{"formula": "BaSrSiO4", "sg": "P212121", "xc": "r²SCAN", "highest polar longitudinal frequency [cm-1]": 1005}
{"formula": "CaFeO6Si2 hedenbergite", "xc": "r²SCAN+U and HSE06", "highest polar longitudinal frequency [cm-1]": 1133}
{"formula": "cubic SrSnO3", "sg": "Pm-3m", "xc": "r²SCAN", "highest polar longitudinal frequency [cm-1]": 796}
{"formula": "BaO3Zr", "sg": "R-3c, no. 167", "xc": "r²SCAN", "highest polar longitudinal frequency [cm-1]": 691}
{"formula": "F2MnS6", "sg": "C2/m, no. 12", "xc": "r²SCAN+rVV10 and HSE06", "highest polar longitudinal frequency [cm-1]": 473}
{"formula": "O4SnTi", "sg": "Cm, no. 8", "xc": "r²SCAN", "highest polar longitudinal frequency [cm-1]": 811}
{"formula": "Li3S3Sb", "sg": "Pna2_1, no. 33", "xc": "r²SCAN", "highest polar longitudinal frequency [cm-1]": 446}
{"formula": "AgCu3In4Te8", "sg": "P1, no. 1", "xc": "r²SCAN and r²SCAN+rVV10", "highest polar longitudinal frequency [cm-1]": 181}
{"formula": "Pd4Sb4Zr3", "sg": "I-42m, no. 121", "xc": "r²SCAN", "highest polar longitudinal frequency [cm-1]": 219}
{"formula": "Cu2F6Mg", "sg": "Pnnm, no. 58", "xc": "r²SCAN and HSE06", "highest polar longitudinal frequency [cm-1]": 629}
{"formula": "Cl7CsTi2", "sg": "P2/c, no. 13", "xc": "r²SCAN+U+rVV10 and HSE06", "highest polar longitudinal frequency [cm-1]": 427}
{"formula": "GdWO4Cl", "sg": "C2/m", "xc": "r²SCAN and HSE06", "highest polar longitudinal frequency [cm-1]": 1003}
{"formula": "AuScTe2", "sg": "P-42_1m, no. 113", "xc": "r²SCAN and r²SCAN+rVV10", "highest polar longitudinal frequency [cm-1]": 233}
{"formula": "Ba2Bi2Sr", "sg": "Cmc2_1, no. 36", "xc": "r²SCAN and r²SCAN+rVV10", "highest polar longitudinal frequency [cm-1]": 148}
{"formula": "dravite (Al6B3H4Mg3NaO31Si6)", "xc": "r²SCAN", "highest polar longitudinal frequency [cm-1]": 3952}
{"formula": "O4TaV", "sg": "I4_1md, no. 109", "xc": "PBEsol+U", "highest polar longitudinal frequency [cm-1]": 758}
{"formula": "La2AgAlS5", "sg": "Cmc21", "xc": "r²SCAN", "highest polar longitudinal frequency [cm-1]": 475}
{"formula": "CuFeTeO6", "sg": "P42nm", "xc": "r²SCAN+U and HSE06", "highest polar longitudinal frequency [cm-1]": 736}
{"formula": "Ga4NbO8", "sg": "C2/m, no. 12", "xc": "r²SCAN and PBEsol+U", "highest polar longitudinal frequency [cm-1]": 804}
{"formula": "MoO6Sc2", "sg": "P4_2/mnm, no. 136", "xc": "r²SCAN", "highest polar longitudinal frequency [cm-1]": 789}
{"formula": "GeS2Tl", "sg": "Pnma, no. 62", "xc": "r²SCAN and r²SCAN+rVV10", "highest polar longitudinal frequency [cm-1]": 433}
{"formula": "GeKLaS4", "sg": "P2_1, no. 4", "xc": "r²SCAN and r²SCAN+rVV10", "highest polar longitudinal frequency [cm-1]": 441}
{"formula": "Ba3ZrF10", "sg": "Cmcm", "xc": "r²SCAN", "highest polar longitudinal frequency [cm-1]": 548}
{"formula": "CaLaNS", "sg": "R3m", "xc": "r²SCAN", "highest polar longitudinal frequency [cm-1]": 469}
{"formula": "AlCuMg14O16", "sg": "Pmmm, no. 47", "xc": "r²SCAN", "highest polar longitudinal frequency [cm-1]": 775}
{"formula": "InNb3O24P6", "sg": "R3, no. 146", "xc": "r²SCAN", "highest polar longitudinal frequency [cm-1]": 1288}
{"formula": "BaNb2F12", "sg": "P1", "xc": "r²SCAN", "highest polar longitudinal frequency [cm-1]": 730}
{"formula": "C2N2S2Sr", "sg": "C2/c, no. 15", "xc": "r²SCAN", "highest polar longitudinal frequency [cm-1]": 2133}
{"formula": "ErCu3Fe4O12", "sg": "Im-3", "xc": "r²SCAN+U and PBEsol+U", "highest polar longitudinal frequency [cm-1]": 614}
{"formula": "AgMg2O6W", "sg": "P1, no. 1", "xc": "r²SCAN and HSE06", "highest polar longitudinal frequency [cm-1]": 818}
{"formula": "GaLaO5Ti", "sg": "C2/c, no. 15", "xc": "r²SCAN", "highest polar longitudinal frequency [cm-1]": 763}
{"formula": "ordered Sb2Se0.75S2.25", "sg": "P-1, no. 2", "xc": "r²SCAN and r²SCAN+rVV10", "highest polar longitudinal frequency [cm-1]": 336}